DFT results

## ScCr2Ge2 [#13]
PBE results
E_f: -0.2 eV atom⁻¹

## MgZn2O3 [#12], uniaxial strain ε = -0.8% along [100]
PBEsol results
cell volume per atom: 10 Å^3/atom